First-principles data

Q: What does r2SCAN meta-GGA give for CoAl (Pm-3m) (in tension along [100], other stresses relaxed) (remark: run without spin, though a magnetic state lies lower at the highest stress; past the first instability in r2SCAN)?
A: The d_min(Co–Co) at peak stress (neighbor pairs of the unstrained lattice) is 2.5 Å, the largest separation of initially neighboring cobalt atoms at the highest stress reached is 4.58 Å, the d_min(Al–Al) at peak stress (neighbor pairs of the unstrained lattice) is 2.5 Å, the largest separation of initially neighboring aluminum atoms at the highest stress reached is 4.58 Å, the min. Co-Al distance at max. stress (neighbors defined at zero strain) is 2.89 Å and the length of the longest original Co–Al bond at the stress maximum is 2.89 Å.